{"formula": "Si–N bond cleavage in the silicon nitride cluster model Si(NH₂)₃-N(SiH₃)₂ by HF with HCl in aqueous solution", "case": "3 further explicit waters, etchant at 1 mol/L, its parts already together, associative path", "xc": "ωB97M-V/C-PCM//B3LYP-D4", "remark": "this method missed its lab check", "G(reactant complex) − G(separated reactants) at 25 °C [kJ mol⁻¹]": -35.3, "first transition-state free energy referenced to the reactants at infinite separation (silicon–oxygen bond formation, 25 °C) [kJ mol⁻¹]": -21.0, "free energy of intermediate 1 (adduct) at 25 °C with respect to the separated reactants [kJ mol⁻¹]": -36.7, "ΔG‡ of TS2 (2 H transfers) measured from the separated reactants at 25 °C [kJ mol⁻¹]": -35.8, "Gibbs energy ΔG of the 2nd intermediate (addition complex) relative to the infinitely separated reactants at 25 °C [kJ mol⁻¹]": -93.0, "Gibbs free energy of the third intermediate (adduct) relative to the separated reactants at 25 °C [kJ mol⁻¹]": -76.4}
{"formula": "the gas-phase dissociation Al(nPr)Cl⁺ → AlCl⁺ + nPr", "xc": "ωB97M-V//ωB97X-D3(BJ)", "remark": "not checked against measurements", "dissociation energy D_0 [eV]": 3.99}
{"formula": "methylated amorphous SiO2 (a model of SiOCH), with 2.8 Si-CH3 and 1.4 OH per nm²", "case": "inhibitor layer of phenylphosphonic acid (bound by PhPO3H2 + OH* → PC6H6O3* + H2O), 1.45 nm² cell", "xc": "r2SCAN+rVV10", "remark": "this method missed its lab check on layers' densities and losses; another form might fill its gaps; one patch of a glass that a learned potential made; the slab may have a lower form; this layer may not form", "reaction energy per added molecule from 0 to 0.7 per nm² [eV]": -0.61, "reaction energy per added molecule from 0.7 to 1.4 per nm² [eV]": 0.47}
{"formula": "hydroxylated α-Al2O3(0001), with 15.3 bridging OH per nm²", "case": "reaction O-H* + MoCl5 → O-MoCl4* + HCl (first ligand exchange), 1.37 nm² cell", "xc": "HSE06-D3(BJ)//r2SCAN+rVV10", "remark": "not checked against measurements", "E_ads of the unreacted molecule (negative = bound) [eV]": -1.51, "overall reaction energy, from separated reactants to separated products [eV]": -1.59, "reaction energy at the most stable site found, from separated reactants to separated products [eV]": -1.66, "reaction energy ΔE, separated reactants → adsorbed products (before desorption) [eV]": -2.06, "energy needed to release the adsorbed product into the gas phase [eV]": 0.47}